DFT results

We ran r2SCAN+U on MnO₆SnTi [P4₂nm] and found that its B/G ratio is 2.00, its vl is 8.26 km/s, its speed of sound (transverse waves) is 4.52 km/s, its mean sound velocity vm is 5.04 km/s, its T_Debye is 683 K and its κph,min is 2.0 W/m·K.
When CoFeS₈Ti₄ [P1̄] is calculated with r²SCAN, the B/G ratio is 1.40, the vl is 6.05 km/s, the speed of sound (transverse waves) is 3.66 km/s, the mean sound velocity vm is 4.04 km/s, the T_Debye is 471 K and the κph,min is 1.1 W/m·K.
When Ni₂O₆Sr₃ [R3̄c] is calculated with r2SCAN+U, the B/G ratio is 1.77, the vl is 6.31 km/s, the speed of sound (transverse waves) is 3.58 km/s, the mean sound velocity vm is 3.98 km/s, the T_Debye is 507 K and the κph,min is 1.4 W/m·K.
We ran r²SCAN on Zn₂GeO₄ (zinc germanate) [P4₁22] and found that its B/G ratio is 2.41, its vl is 6.90 km/s, its speed of sound (transverse waves) is 3.57 km/s, its mean sound velocity vm is 4.00 km/s, its T_Debye is 545 K and its κph,min is 1.6 W/m·K.
When BaGaB₄O₈(OH)·H₂O [P1̄] is calculated with r²SCAN, the B/G ratio is 2.49, the vl is 5.27 km/s, the speed of sound (transverse waves) is 2.69 km/s, the mean sound velocity vm is 3.02 km/s, the T_Debye is 407 K and the κph,min is 1.2 W/m·K.
When Co₅ScTi₄ [P4/mmm] is calculated with r²SCAN (remark: metallic, and in good metals electrons carry most of the heat), the B/G ratio is 1.70, the vl is 6.38 km/s, the speed of sound (transverse waves) is 3.66 km/s, the mean sound velocity vm is 4.07 km/s, the T_Debye is 505 K and the κph,min is 1.3 W/m·K.
When TaRuIrPt [Pmmm] is calculated with r²SCAN (remark: metallic, and in good metals electrons carry most of the heat), the B/G ratio is 1.62, the vl is 5.58 km/s, the speed of sound (transverse waves) is 3.24 km/s, the mean sound velocity vm is 3.60 km/s, the T_Debye is 436 K and the κph,min is 1.1 W/m·K.
When Mn₃VZr₂ [R3̄m] is calculated with r²SCAN (remark: metallic, and in good metals electrons carry most of the heat), the B/G ratio is 1.31, the vl is 5.16 km/s, the speed of sound (transverse waves) is 3.17 km/s, the mean sound velocity vm is 3.50 km/s, the T_Debye is 408 K and the κph,min is 0.98 W/m·K.
When MnS₈Ti₄ [C2/m] is calculated with r²SCAN (remark: metallic, and in good metals electrons carry most of the heat), the B/G ratio is 1.51, the vl is 5.52 km/s, the speed of sound (transverse waves) is 3.27 km/s, the mean sound velocity vm is 3.63 km/s, the T_Debye is 405 K and the κph,min is 0.94 W/m·K.
We ran r²SCAN on Ga₂La₂OSc₂ [I4/mmm] (remark: metallic, and in good metals electrons carry most of the heat) and found that its B/G ratio is 1.43, its vl is 4.75 km/s, its speed of sound (transverse waves) is 2.86 km/s, its mean sound velocity vm is 3.16 km/s, its T_Debye is 333 K and its κph,min is 0.73 W/m·K.
When Cs₂Li₁₄O₁₄Pb₃ [Immm] is calculated with r²SCAN, the B/G ratio is 1.69, the vl is 5.23 km/s, the speed of sound (transverse waves) is 3.01 km/s, the mean sound velocity vm is 3.34 km/s, the T_Debye is 441 K and the κph,min is 1.2 W/m·K.
We ran r2SCAN+rVV10 on (NH₄)₂SrFe(CN)₆ [P2₁/c] and found that its B/G ratio is 3.26, its vl is 5.12 km/s, its speed of sound (transverse waves) is 2.39 km/s, its mean sound velocity vm is 2.69 km/s, its T_Debye is 347 K and its κph,min is 1.0 W/m·K.
When C₂₂H₁₈O₆ [C2] is calculated with r2SCAN+rVV10, the B/G ratio is 2.63, the vl is 3.94 km/s, the speed of sound (transverse waves) is 1.98 km/s, the mean sound velocity vm is 2.22 km/s, the T_Debye is 318 K and the κph,min is 1.0 W/m·K.
When AuCoNb [Cmcm] is calculated with r²SCAN (remark: metallic, and in good metals electrons carry most of the heat), the B/G ratio is 2.86, the vl is 4.56 km/s, the speed of sound (transverse waves) is 2.23 km/s, the mean sound velocity vm is 2.50 km/s, the T_Debye is 300 K and the κph,min is 0.81 W/m·K.
When Ag₂RuSc₈ [C2/m] is calculated with r²SCAN (remark: metallic, and in good metals electrons carry most of the heat), the B/G ratio is 2.16, the vl is 5.16 km/s, the speed of sound (transverse waves) is 2.76 km/s, the mean sound velocity vm is 3.08 km/s, the T_Debye is 330 K and the κph,min is 0.77 W/m·K.
We ran r²SCAN on AlCa₂O₆Ru [C2/m] and found that its B/G ratio is 2.18, its vl is 8.10 km/s, its speed of sound (transverse waves) is 4.32 km/s, its mean sound velocity vm is 4.83 km/s, its T_Debye is 652 K and its κph,min is 1.9 W/m·K.